{"compound": "Ga diffusion along the Σ5 (210)[001] symmetric tilt grain boundary in fcc Cu", "method": "DFT (PBEsol)", "remark": "the same calculation in r2SCAN missed its lab check", "energy of the substitutional Ga above the most stable state of Ga there [eV]": 0.00, "energy of the pair of substitutional Ga and a vacancy on Cu sites above the most stable state of Ga there [eV]": 0.28, "energy of the Ga interstitial or interstitialcy above the most stable state of Ga there [eV]": 0.30}